{"formula": "Ga3AsSb2", "sg": "Cmc21", "case": "(110) surface, 8.3 Å film", "xc": "GGA-PBEsol", "mean distance to the nearest neighbour [Å]": 2.494, "distance between the film's outermost nuclei [Å]": 7.532, "shortest distance between two atoms [Å]": 2.399}